| crystal | symmetry | theory | result |
|---|---|---|---|
| YCd4O(BO3)3 | Cm | DFT (r2SCAN) | density 5.67 g/cm³ |
| Zr2CuAl | Amm2 | DFT (r2SCAN) | permittivity at 633 nm (ε1) 0.35; permittivity at 633 nm (ε2) 15 |
| LiMg4PdAu2 | R-3m | DFT (r2SCAN) | nearest neighbours (Mg–Pd) 2.73 Å; nearest neighbours (Mg–Au) 2.75 Å; nearest neighbours (Li–Mg) 2.83 Å |
| VFeAl12 | Amm2 | DFT (r2SCAN) | mean Bader charge (V) -0.90 e; mean Bader charge (Fe) -4.50 e; mean Bader charge (Al) 0.45 e |
| La5In4Ga | P4/mmm | DFT (r2SCAN) | shear modulus 22.4 GPa; Young's modulus 58.8 GPa; Poisson ratio 0.31; density 6.75 g/cm³; hydrostatic bulk modulus 52.3 GPa; universal anisotropy index 3.3 |
| V2Co9Zn | P4/mmm | DFT (r2SCAN) | interband ε2 (3 eV) 25; interband ε2 (5 eV) 5.9 |
| Cu8Ag | Immm | DFT (r2SCAN) | electrons per atom (filled shells, Cu 3d) 9.8; band centre from the Fermi level (filled shells, Cu 3d) -2.93 eV; electrons per atom (filled shells, Ag 4d) 9.8; band centre from the Fermi level (filled shells, Ag 4d) -5.29 eV |
| FeNi3Ir2 | P-1 | hybrid DFT (HSE06) | theoretical band gap 0.00 eV |
| CaLaB12 | P4/mmm | DFT (r2SCAN) | shear modulus 115 GPa; Young's modulus 282 GPa; Poisson ratio 0.22; density 3.60 g/cm³; hydrostatic bulk modulus 168 GPa; universal anisotropy index 1.8 |
| VBr4 (vanadium(IV) bromide) | P-42m | hybrid DFT (HSE06) | sizes of the largest moments within atomic spheres (V) 0.97 μB |
| K3CuZn2F9 | C2/m | DFT (r2SCAN) | magnetic moment 0.00 μB per atom |
| CrTiF6 | C2/m | r²SCAN+U | volume 13.2 Å³ per atom |